Simulation summary

With HSE, we obtain for BaNbRhAs2 (I-4m2) an average DOS within approximately ±0.2 eV of the Fermi level of 0.398 states/eV per atom.